First-principles data

| compound | theory | remark | energy per atom referenced to the Fmm2 structure [meV/atom] |
|---|---|---|---|
| wurtzite boron nitride | MACE-MPA-0 (machine-learned potential) | doubtful: it includes the strain energy of another functional's geometry | 87.65 |